When Cu7 Ni2 Sb1 Sn2 [P-3m1] is calculated with DFT-PBEsol, the density of states within about 0.4 eV of the Fermi level is 0.309 states/eV per atom. When C1 Si4 Sn5 [Imm2] is calculated with DFT-PBEsol, the volume is 23.7 Å³/atom.